First-principles data

crystal & symmetry & system & observed & theory & remark & result \\
\hline
Ta2NbC3 (100) & No. 12 & slab thickness = 20.0 Å & - & PBE & doubtful: it includes the strain energy of another functional's geometry & surface energy 1.58 J/m² \\
In2Al3As5 & Cm & Hg substituting for In, 1 in 6 & - & PBEsol & - & lattice constant a 7.121 Å; lattice constant b 20.66 Å; lattice constant c 4.102 Å; mean distance from the doped site to its 4 nearest neighbours 2.598 Å; change in volume per atom -0.226 % \\
Ni2GeSi (001) & No. 11 & slab thickness = 5.8 Å & - & LDA & doubtful & density of states at the Fermi level 0.580 states/eV per atom \\
SiSe2 (110) & No. 122 & slab thickness = 10.6 Å & - & LDA & - & electron affinity 4.47 eV \\
hafnon (HfSiO4) & - & (110) face, slab thickness = 11.7 Å & - & r2SCAN & - & electron affinity 3.07 eV \\
Au2O3 & No. 43 & neutral Va_{O} defect (2-fold site), 30-atom simulation cell & - & AM05 & - & calculated widest gap near the Fermi level 0.613 eV; calculated gap between filled and empty levels 0.613 eV \\
TiSiC2 & No. 115 & - & - & PBE0 & doubtful: it includes the strain energy of another functional's geometry & energy of mixing from SiC and TiC in the F-43m structure 172.8 meV/atom \\
NiWO4 & P2/c & (001) surface, 9.8 Å film & bulk NiWO4 (wolframite, P2/c): band gap 2.97 eV & HSE06 & - & calculated band gap 3.08 eV \\
Fe2Co3Cu3 & No. 99 & - & - & r2SCAN & - & density of states within about 0.4 eV of the Fermi level 0.661 states/eV per atom; spin polarisation near the Fermi level -61.63 %; largest spin moment on one atom 2.951 μB \\
Fe2Ni & No. 71 & Al_{Ni} defect, substitution level 1/9 & - & PBEsol & - & substitution energy -0.79 eV \\
Al6Sb5P & No. 8 & - & - & PBE & - & volume 28.4 Å³ per atom \\
Zr5C2N3 & No. 12 & - & - & PBEsol & - & calculated band gap 0.00 eV \\
ZrGeTe4 (110) & No. 36 & slab thickness = 7.7 Å & - & r2SCAN & - & electron affinity 4.38 eV \\
In2GaAs3 (100) & No. 44 & slab thickness = 4.2 Å & - & PBEsol & - & calculated band gap 1.51 eV \\
GaSBr & No. 59 & 2D slab, 1L & - & rev-vdW-DF2 & - & formation energy -0.75 eV per atom \\
Ga2AlAs3 (010) & No. 44 & slab thickness = 12.2 Å & - & vdW-DF-C09 & - & electron affinity 4.07 eV \\